Calculated properties

crystal & symmetry & functional & mean atomic volume [Å³/atom] \\
\hline
ZrTiPd$_2$Sn$_2$ intermetallic & Pm & r²SCAN & 20.5 \\
C$_{12}$H$_9$Cl$_2$N$_3$O$_4$ & P-1 & r2SCAN+rVV10 & 10.4 \\
CsHg2(NO3)2 & P-1 & r²SCAN & 20.4 \\
gold antimonide (Au$_8$Sb) & I4/mmm & r²SCAN & 18.4 \\
C$_{32}$H$_{28}$Cl$_2$CuN$_4$O$_2$ & P-1 & r2SCAN+rVV10 & 9.7 \\
Sr$_3$IrZn intermetallic & Pmmn & r²SCAN & 32.0 \\
La5Fe3In2 & I213 & r²SCAN & 26.8 \\
YTlP$_2$S$_6$ & P2$_1$ & r²SCAN & 24.1 \\